[LDA] magnesium telluride in R-3m, No. 166, -0.5% biaxial strain in the (0001) plane: lowest zone-center optical phonon frequency (negative if imaginary) = 64.85 cm-1
[r²SCAN] bismuth niobate in C2/c, No. 15, -2% biaxial strain in the (001) plane: lowest zone-center optical phonon frequency (negative if imaginary) = 79.43 cm-1